A (1 0 0) slab of Al2 Ga1 In1 N4 in I4̄, No. 82 (film 4.6 angstroms in thickness) was studied in r2SCAN+D3(BJ)-ATM, where its surface energy σ equals 2.65 J m⁻².
Within PBEsol+D3(BJ), the (110) surface plane of chalcopyrite AgAlS<sub>2</sub> (9.9 Å film) (remark: doubtful: it includes the strain energy of another functional's geometry) is found to have a surface energy σ of 0.79 J m⁻².
The (010) surface of CdZn3S4 in Amm2 (4.7 Å film) was studied in Stillinger-Weber (force field), where its surface energy σ equals 1.21 J m⁻².
Within GGA-PBE, the (010) surface plane of SnGeSeTe in #8 (4.2 Å film) (remark: doubtful: it includes the strain energy of another functional's geometry) is found to have a surface energy σ of 0.12 J m⁻².
The (110) surface plane of Ta<sub>2</sub>W in #123 (4.6 Å film) was studied in r2SCAN+rVV10 (remark: doubtful: it includes the strain energy of another functional's geometry), where its surface energy σ equals 3.13 J m⁻².
The (11-20) surface plane of Sn<sub>2</sub>Si<sub>3</sub>C<sub>2</sub>Ge<sub>3</sub> in #160 (5.6 Å film) was studied in r²SCAN (remark: doubtful: it includes the strain energy of another functional's geometry), where its surface energy σ equals 0.63 J m⁻².
The (010) surface plane of CoNiGe<sub>2</sub> in #26 (17.8 Å film) was studied in PET-OMAD-S (machine-learned potential), where its surface energy σ equals 2.12 J m⁻².
The (11-20) surface plane of B<sub>2</sub>NP in #160 (5.8 Å film) was studied in GGA-PBE, where its surface energy σ equals -0.12 J m⁻².
Within r²SCAN, the (100) surface plane of LaRhGe<sub>3</sub> in #107 (6.7 Å film) (remark: doubtful: it includes the strain energy of another functional's geometry) is found to have a surface energy σ of 1.05 J m⁻².
The (110) surface of chalcopyrite CuGaS2 in I-42d (3.8 Å film) was studied in revPBE+U (remark: doubtful: it includes the strain energy of another functional's geometry), where its surface energy σ equals 0.23 J m⁻².
Within LDA, the (110) surface plane of RhCuAl<sub>2</sub> in #123 (6.3 Å film) (remark: doubtful: it includes the strain energy of another functional's geometry) is found to have a surface energy σ of 1.88 J m⁻².
Within GGA-PBE, the (110) surface of CaF2 in Fm-3m (9.4 Å film) (remark: doubtful: it includes the strain energy of another functional's geometry) is found to have a surface energy σ of 0.65 J m⁻². In the lab, CaF2 (Fm-3m) shows a surface energy of 0.45 J/m² (298 K).
Within GGA-PBE, the (11-20) surface plane of In<sub>2</sub>CTe in #160 (6.0 Å film) is found to have a surface energy σ of 0.53 J m⁻².
Within PET-OMAD-S (machine-learned potential), the (001) surface plane of epsilon-FeSi-type NiSi (8.9 Å film) is found to have a surface energy σ of 0.98 J m⁻².
Within PET-MAD-S 1.6 (machine-learned potential), the (11-20) surface plane of In<sub>2</sub>GaAs<sub>3</sub> in #156 (4.2 Å film) is found to have a surface energy σ of 0.47 J m⁻².
The (11-20) surface plane of Al<sub>2</sub>SbP in #160 (4.1 Å film) was studied in r²SCAN (remark: doubtful: it includes the strain energy of another functional's geometry), where its surface energy σ equals 0.55 J m⁻².
Within PBE+D3, the (100) surface of β-Ga2O3 in C2/m (12.1 Å film) (remark: doubtful: it includes the strain energy of another functional's geometry) is found to have a surface energy σ of 0.75 J m⁻².
The (11-20) surface plane of CoPtCu in #156 (6.6 Å film) was studied in MACE-MPA-0 (machine-learned potential), where its surface energy σ equals 1.79 J m⁻².
Within r2SCAN+rVV10, the (11-20) surface plane of Ge<sub>2</sub>SiC in #156 (3.5 Å film) (remark: doubtful: it includes the strain energy of another functional's geometry) is found to have a surface energy σ of 0.77 J m⁻².
Within WC, the (101) surface of Bi2O2Se in I4/mmm (11.1 Å film) (remark: doubtful: it includes the strain energy of another functional's geometry) is found to have a surface energy σ of 0.51 J m⁻².
Within GGA-PBE, the (11-20) surface plane of CuPt-ordered InGaSb<sub>2</sub> (9.1 Å film) is found to have a surface energy σ of 0.36 J m⁻².
The (100) surface plane of La<sub>3</sub>Sc in #44 (5.4 Å film) was studied in r²SCAN (remark: doubtful: it includes the strain energy of another functional's geometry), where its surface energy σ equals 0.82 J m⁻².
The (11-20) surface of GdZnSi in P-6m2 (10.2 Å film) was studied in GGA-PBEsol, where its surface energy σ equals 1.62 J m⁻².
Within MACE-MPA-0 (machine-learned potential), the (100) surface plane of PdNiGe in #31 (3.9 Å film) is found to have a surface energy σ of 1.30 J m⁻².